Simulation summary

Formula	System	Method	Remark	Result
clean Si(001)-(2×1) surface	reaction AsH2C(CH3)3(g) → AsHC(CH3)3* + H* (dissociative adsorption; AsHC(CH3)3 goes to the Si atom and H to the Ge atom) at neighbouring atoms of two dimers in one row (bare Si and bare Ge), 2.36 nm² cell	r2SCAN+rVV10	-	R(As-Si) in the transition-state geometry, new bond 2.38 Å; R(H-Ge) in the transition-state geometry, new bond 1.86 Å; TS bond length of the As–H bond that is cleaved 1.81 Å; lower bound on the imaginary frequency of the transition state 663 cm^-1
a-InGaZnO4 obtained at a quenching rate of 3 K ps⁻¹	O atom (bonded to 1 In, 1 Ga and 2 Zn; 3.16 Å from the defect) at an O vacancy (charge 0; the missing O was bonded to 2 In, 1 Ga and 1 Zn; nearest metals Ga at 1.5 Å, Zn at 1.8 Å, In at 2.0 Å, In at 2.5 Å and Zn at 3.3 Å)	r²SCAN	not checked against measurements; a learned potential made the glass; with the core hole its sign may differ	O 1s BE shift (initial state only) vs. mean O BE of the defect-free film -0.23 eV; initial-state ΔBE(O 1s) vs. the same atom without the defect -0.10 eV
isolated Ne⁰–Ne⁰ atom pair	lowest electronic state found, spin-unrestricted	scalar-relativistic r2SCAN	-	excess of α over β electrons at an interatomic distance of 2.6 Å 0.00
gas-phase dissociative electron attachment e⁻ + SiMe(NHMe) → Si(NHMe) + CH3⁻	-	ωB97M-V//ωB97X-D3(BJ)	not checked against measurements	minimum energy thermochemically required for the reaction at 0 K 3.13 eV
heavily doped SiGe (F-43m) with 1.56% substitution of Si by B ([B] = 3.7×10²⁰ cm⁻³)	ordered alloy, periodic array of neutral dopants, at the undoped r2SCAN lattice, no spin-orbit coupling	TASK on r2SCAN geometries	the same calculation in HSE06 missed its lab check	optical m* for p-type carriers 0.273 mₑ; unscreened free-carrier plasma energy 1.36 eV
(111)-oriented Si slab with each top Si atom singly terminated by Cl	recoil ejection of SiCl from the surface, kick 25° from the outward normal at a random open azimuth to the group SiCl as a whole, which has 3 Si-Si bonds to the surface and whose Si lies 2.06 Å below the highest atom, 1.15 nm² cell at 0 K	r²SCAN	-	mean length of its Si-Si bonds to the surface (before the kick) 2.35 Å; Si-Cl bond length within the group (before the kick) 2.06 Å; total Bader charge of the group before recoil 0.04 e
a Si dangling bond (backed by two Si and one O) with P in place of the Si near the interface of Al2O3 on Si(001)	0.6 Å into the Si from interface 1, the upper (001) face of Si against Al2O3	HSE	one site in one model; this method missed its lab check	Fermi energy relative to the Si VBM at which charge states 0 and -1 are equally stable 0.65 eV
the reaction CH2N* → HCN* + H* on Co/Si-terminated CoSi(100)	-	optB88-vdW//rev-vdW-DF2	not checked against measurements	reaction energy with each species adsorbed separately 0.56 eV